Task: estimate the DFT (r2SCAN) result for a neutral Ti vacancy (Vac_Ti) (next to 8 Pd and 4 Ti) in Ti4VPd3 [P4/mmm] (32-atom simulation cell).
Answer: electronic density of states near the Fermi level (within about 0.4 eV) 1.037 states/eV per atom

Q: What does DFT (r2SCAN) give for substitutional C on the Ge site (C_Ge) in GeSi5 [P2] (1-in-8 replacement)?
A: The energy of substitution is 1.22 eV.